Simulation summary

According to rVV10, C₁₀H₁₄O₄Pt in P-1, triclinic (remark: doubtful) has an electron band mass of 2.79 m₀.